Computed values

Formula; System; Functional; Remark; Bader charge on Al in the ground state [e]; Final-state partial charge on Al from Bader analysis, including the charge of the core hole [e]
amorphous Al2O3 bearing 7.2 OH groups per square nanometer; "surface Al atom (bonded to 5 O, and to O of the adsorbate; 1.9 Å below the adsorbate-free surface's top heavy atom) beside intact adsorbed Si(OEt)4, adsorption density 0.45 nm⁻²"; r²SCAN on r²SCAN+rVV10 geometries; "one small patch, and a learned potential made the glass; the surface is metastable, as it has a lower form"; 2.52; 2.96